crystal & system & functional & remark & Zr 3d core-level shift from the average line within undefected orthorhombic-phase Hf₀.₅Zr₀.₅O₂ [eV] \\
\hline
orthorhombic Hf₀.₅Zr₀.₅O₂(100) slab supported on non-crystalline SiO₂ & Zr atom (bonded to 1 H at 1.90 Å and 6 O at 2.16 to 2.30 Å; bonded to the added H; 1.3 Å into the orthorhombic Hf0.5Zr0.5O2 from the interface) at an O vacancy with added 2 H (charge -2; 0.1 Å into the amorphous SiO2 from the interface) in a stack & r2SCAN ΔSCF on HSE06 geometries & atoms' shifts narrowly missed their lab check; one small model of the interface; the alloy is an ordered stand-in & -1.88 \\